Calculated properties

An O atom (bonded to 3 In and 1 Ga at 2.09 to 2.23 Å) in amorphous In-Ga-Zn oxide (In:Ga:Zn = 5:1:6) (defect-free, quenched sample 6) was studied in LAK on r2SCAN geometries (remark: such values missed their lab check; a learned potential made the glass), where its ¹⁷O quadrupolar coupling constant C_Q equals -2.06 MHz.
Within LAK on r2SCAN geometries, an O atom (bonded to 4 In; 2.92 Å from the defect) at an O vacancy holding two H (charge +2; as one H on metal and a hydroxyl; the missing O was bonded to 2 In and 2 Zn; nearest metals Zn at 2.2 Å, In at 2.2 Å, Zn at 2.3 Å, In at 2.6 Å and In at 2.9 Å) in amorphous In-Zn mixed oxide with a molar In-to-Zn ratio of 2:1 (remark: such values missed their lab check; a learned potential made the glass; includes a lasting rearrangement of the glass) is found to have a ¹⁷O quadrupolar coupling constant C_Q of 1.98 MHz.